Calculated properties

## GeVO(PO4) (P-1)
r2SCAN+U results
spin-spiral stabilization energy relative to the most stable collinear configuration: 0.0 meV per magnetic atom
angular deviation δθ from collinearity for the nearest twisted spin pair in the magnetic spiral: 0.00 °
spin rotation per unit length along the spiral propagation direction: 0 ° per nm